{"formula": "one bismuth atom on free-standing monolayer 1H-WS2 with a vacancy of one tungsten and three of its sulfur neighbours (cut from the upper face)", "case": "adsorbed state for incidence from below", "xc": "r2SCAN+rVV10", "Bader effective charge of Bi, positive for electron loss [e]": 0.52, "Hirshfeld spin moment of Bi [Bohr magnetons]": 0.06, "total magnetic moment [Bohr magnetons]": 1, "nearest-neighbor Bi–W distance [Å]": 2.85}